First-principles data

A N_i center in wurtzite GaN (charge +2, spin 1/2, about C1 symmetry, nucleus: Ga with 4 N at 1.87 to 2.12 Å, 2.12 Å from the atom with the most spin) was studied in PBEsol on HSE06 geometries (remark: the isotropic part lacks core polarization), where its A_iso(⁶⁹Ga) equals 2.75 MHz and its anisotropic part (A∥ − a_iso)/2 of the ⁶⁹Ga hyperfine interaction equals 2.98 MHz.

Within r2SCAN on HSE06 geometries, a P_O center in β-Ga2O3 (charge +2, spin 1/2, on the O site with 3 Ga at a mean 1.91 Å, about C1 symmetry, nucleus: Ga with 5 O at 1.92 to 2.09 Å and 1 P at 2.38 Å, 2.38 Å from the atom with the most spin) (remark: this charge is never the stable one; the isotropic part lacks core polarization; in a test radical the isotropic part was over 25% off the all-electron value) is found to have an A_iso(⁶⁹Ga) of 132 MHz and an anisotropic part (A∥ − a_iso)/2 of the ⁶⁹Ga hyperfine interaction of 13.0 MHz.